Simulation summary

| Compound | Case | Theory | Remark | Result |
|---|---|---|---|---|
| Cu/Ta(110) (single adatom) | unreacted with the surface | RPBE | the same calculation in r2SCAN+rVV10 missed its lab check | adsorption energy relative to the isolated gas-phase atom (positive = exothermic) 3.26 eV |
| α-cristobalite SiO2(101) with 4.9 Q3 silanols (single Si-OH) per nm² | reaction O-SiH(NMe2)2* → O-SiH(NMeCH2)* + HNMe2 (hydrogen transfer between ligands; following O-H* + SiH(NMe2)3 → O-SiH(NMe2)2* + HNMe2; the grafted Si is bonded to one O of the surface), 1.63 nm² cell | HSE06-D3(BJ)//r2SCAN+rVV10 | not checked against measurements; other bonds change too | E_rxn to fully separated products 2.59 eV; energy change of reaction up to the adsorbed products 1.42 eV; desorption energy of the gaseous product 1.17 eV |